Simulation summary

compound	case	method	mean NN distance [Å]	thickness between the outermost atoms [Å]	average nearest-neighbor distance at the 6-coordinate Cd site [Å]
CdSnI4	nanosheet, in the PbSnI4 lattice	DFT-PBE	3.094	3.432	3.081